DFT results

| Crystal | Symmetry | Case | Functional | Remark | Result |
|---|---|---|---|---|---|
| TiPt₂Cu | #123 | lithium at the copper position, 1 in every 8 substituted | r2SCAN+rVV10 | - | electronic DOS in a window of about ±0.4 eV centered on the Fermi energy 0.411 states/eV per atom |
| WC-type ruthenium monoboride | - | - | AM05 | - | electronic DOS in a window of about ±0.4 eV centered on the Fermi energy 0.311 states/eV per atom |
| Pd12AuSn3 | P4/mmm | neutral Sn vacancy (site 1 of 2), 32-atom cell, from the pure elements | r2SCAN+SOC | doubtful: it includes the strain energy of another functional's geometry | E_form 3.23 eV |
| (001)-oriented Rh₄Pd surface | #71 | 20.2 Å slab | vdW-DF3-opt1 | - | work function Φ 5.05 eV |
| (100)-oriented Na₂LiPSe₄ surface | #82 | 7.1 Å slab | HSE | - | CBM depth below vacuum 3.41 eV |
| Zn₇Al | #225 | mercury at the aluminum position, 1 in every 4 substituted | r2SCAN+SOC | - | electronic DOS in a window of about ±0.4 eV centered on the Fermi energy 0.300 states/eV per atom |
| (100)-oriented RbLiBr₂ surface | #71 | 10.7 Å slab | r²SCAN | - | CBM depth below vacuum 1.47 eV |
| CaMnCl₄ | #10 | - | r²SCAN | doubtful | hole conductivity effective mass (directional harmonic mean) 1.914 m_e |
| MnCuIn₂ | #123 | - | BEEF-vdW | - | calculated Eg 0.00 eV |
| (110)-oriented MgZrRhIn surface | #216 | 7.0 Å slab | HSE | doubtful: it includes the strain energy of another functional's geometry | surface energy γ 1.48 J/m2 |
| Co₂GeSi | #146 | neutral cobalt vacancy defect (site 3 of 4), 32-atom cell, μi = μi(pure element) | SCAN+rVV10 | doubtful: it includes the strain energy of another functional's geometry | E_form 1.22 eV |
| Zr2Fe2In | P4/mbm | Hf substituting for Zr, 1 in 12 | HSE | doubtful: the cells may be in different spin or electronic states, so their differences needn't come from the stated change | electronic DOS in a window of about ±0.4 eV centered on the Fermi energy 0.457 states/eV per atom; spin polarization P close to the Fermi level -0.34 %; total magnetic moment per cell 27.6 μB; largest on-site spin moment 3.060 μB |